DFT results

Formula; Space group; System; Functional; Remark; Density of states N(E) averaged over approximately EF ± 0.2 eV [states/eV per atom]
fluorite-type PtSn2(311) surface; -; 5.8 Å thin film; r2SCAN; -; 0.421
AgCu5Ni2(110) surface; Pmm2, no. 25; 8.3 Å thin film; r2SCAN+rVV10; -; 0.542
Au2Ga2Sb; P63/mmc; (0001) surface, 19.2 Å film; HSE06; doubtful; 0.229
CuNiTa(11-20) surface; P-6m2, no. 187; 10.3 Å thin film; LDA; -; 0.923